DFT results

a-SiO₂ with a surface OH coverage of 4.1 per nm², reaction O-H* + Ru(C6H6)(chd) → O-Ru(chd)(C6H6·H)* (Ru(C6H6)(chd) = (benzene)(1,3-cyclohexadiene)ruthenium), A = 1.45 nm², P = 10 Pa | transition-state theory on ωB97M-V//r²SCAN+rVV10 (remark: r2SCAN+rVV10 missed its lab check on sticking probabilities; a lower path may exist; one patch of a glass that a learned potential made; the product can fall back, so it assumes a further step that takes 1 s; the slab has a lower form; with estimated vibrations) | log10(r_net / s⁻¹) per site at 150 °C, competing reactions neglected -15.1 | log10(r_net / s⁻¹) per site at 250 °C, competing reactions neglected -14.7 | log10(r_net / s⁻¹) per site at 350 °C, competing reactions neglected -14.8 | log10(r_net / s⁻¹) per site at 450 °C, competing reactions neglected -14.8
amorphous Si₃N₄ surface with 4.3 NH₂ nm⁻² and 4.3 NH nm⁻², reaction N-H* + Ru(EtCp)2 → N-Ru(EtCp)* + EtCpH (Ru(EtCp)2 = bis(ethylcyclopentadienyl)ruthenium) at a full inhibitor layer of butyltrihydroxysilane (bound by Si(nBu)(OH)3 + NH2* → SiC4H11O3* + NH3; 3.4 per nm²), A = 1.16 nm², P = 10 Pa | transition-state theory on ωB97M-V//r²SCAN+rVV10 (remark: not checked against measurements; from a constrained structure, not a true saddle; its edge-sharing tetrahedra may be unusually reactive; one patch of a glass that a learned potential made; the final products' energy is unknown; the slab has a lower form; with estimated vibrations) | log10(r_net / s⁻¹) per site at 150 °C, competing reactions neglected -68.3 | log10(r_net / s⁻¹) per site at 250 °C, competing reactions neglected -55.5 | log10(r_net / s⁻¹) per site at 350 °C, competing reactions neglected -46.8